| formula | case | method | remark | result |
|---|---|---|---|---|
| one Nb atom on a free-standing 1H-MoTe2 monolayer with a top-bottom Te vacancy pair at the closest possible separation | - | HSE06+rVV10 on r²SCAN+rVV10 geometries | the same calculation in r2SCAN+rVV10 missed its lab check | binding energy (at its deepest site, against the free atom, positive if bound) 6.22 eV; energy relative to the free atom (at the transition state for passing through) -5.28 eV; energy relative to an adatom on the pristine sheet (at its deepest site) -3.91 eV; energy relative to an adatom on the pristine sheet (at the transition state for passing through) -2.97 eV |
| monoclinic-phase ZrO2(-111) after fluorination, 18.0 F·nm⁻² | etch step HCl(g) → Cl (on 1 Zr) + H (on 1 O), with the surface's Zr-F, Zr-F and Zr-F formed, and F-Zr, Zr-F and Zr-F parted (HCl splitting its H-Cl bond, starting over Zr and O), simulation cell of 1.33 nm² | HSE06-D3(BJ)//r²SCAN+rVV10 | not checked against measurements; a higher saddle may lie on the way; the saddle covers only a later part of the step; the saddle covers only part of the step; the surface is metastable, as it has a lower form | reverse barrier 0.10 eV |
| non-crystalline Ga-Zn oxide of metal composition Ga:Zn = 5:1 | Zn atom (bonded to 4 O; to 5 O without the defect; 3.73 Å from the defect) at interstitial H (charge +1; as a hydroxyl; nearest metals Ga at 2.5 Å, Ga at 2.5 Å, Ga at 2.8 Å, Zn at 3.1 Å and Zn at 3.3 Å) | LAK on r²SCAN geometries | such values missed their lab check; a learned potential made the glass | quadrupole coupling C_Q of ⁶⁷Zn 22.4 MHz |
| reaction Rh(CH2CHCHCH2)(Cp)* → Rh(CH2CHCHCH2)* + (Cp)* on Rh(100) | - | rev-vdW-DF2 | this method puts whole depositions too far uphill; an adsorbate's ring lies on the surface, and has nearly left its metal | reaction energy (each species adsorbed separately) -0.76 eV |